Calculated properties

indium aluminum nitride InAl3N4 [P3m1, #156] / DFT-LDA / theoretical band gap 1.51 eV
zirconium tantalum carbide ZrTaC2 [P4/mmm, #123] / GGA-PBE / theoretical band gap 0.00 eV